DFT results

Within DFT-r2SCAN, GaAs (space group F-43m) doped with Y to 1.4×10²¹ cm⁻³ (6.25% substitution of Ga) (neutral dopants in a periodic supercell, undoped r2SCAN lattice parameters) is found to have an average relative change in lattice parameter for an unconstrained cell of 0.999 % and a linear lattice strain per unit dopant concentration of 7.28 Å^3.

Within HISS, a near-interface N dangling bond back-bonded to two Si for Si3N4 on polar GaN faces (2.4 Å into the amorphous Si3N4 from interface 2, the N face, (000-1), of GaN against Si3N4, total charge +1, reaction: N-H + H on an anion → bare N + H2) (remark: one path at one site in one model; HSE06 and r2SCAN have different tops; not checked against measurements) is found to have a relative TS energy (reference: neutral dangling bond alone + H2 gas + hole at Ev of GaN) of -0.62 eV.

An ordered monolayer of the phosphonic acid C11H26NO3P (R-PO(OH)2 → RPO3H* + H*, R = 11-aminoundecyl, H* on a surface anion) on adsorbate-free monoclinic WO3(001) surface (2-molecule cell, 3.69 molecules/nm²) was studied in rev-vdW-DF2 (remark: this kind of calculation missed its lab check; such tilts were far too large; protons moved, so the layer isn't quite the equation's product), where its average tail tilt angle from the surface normal equals 49 degrees.

The band of the rock of CH3 bonded to C (the highest in wavenumber of 3 such; 4 modes per cell) at the reacting site after the step O-H* + Mo(NtBu)2(NMe2)2 → O-Mo(NtBu)2(NMe2)* + HNMe2 on α-cristobalite SiO2(101) with 4.9 single silanols per nm² (1.6 nm² cell) was studied in DFT-PBEsol (remark: not checked against measurements; the product may have lower forms; rough, from few k-points), where its sum of the two in-plane components of the infrared intensity per cell equals 5.6 km/mol.